Within DFT (r2SCAN), hexagonal Gd2O3 (space group P-3m1) is found to have a net magnetic moment μ of 0.00 μB per atom.

Fe13Pt3 (space group Pm-3m) was studied in DFT (r2SCAN), where its mean atomic volume equals 12.7 Å3/atom.

Fe2O5P (space group C2/c) was studied in r²SCAN+U, where its bulk modulus B equals 166 GPa.

rocksalt CaO (space group Fm-3m) (ion: H, by: interstitial, directions: 1) was studied in a learned potential (on structures that it relaxed and DFT didn't), where its MLFF-predicted migration energy E_m of H_i along the easiest route equals 0.77 eV.